Calculated properties

alpha-quartz GeO2 [P3_121, trigonal], Y_{Ge} defect, charge -1, atom: Ge with 4 O at 1.70 to 1.78 Å, 3.4 Å from the defect by r2SCAN ΔSCF (remark: such values missed their lab check) => EB(Ge 2p) − EB(Ge 2p, perfect crystal) -1.10 eV, initial-state contribution to the Ge 2p core-level shift relative to the perfect crystal -1.08 eV, final-state relaxation contribution to the Ge 2p BE shift from the perfect-lattice value -0.02 eV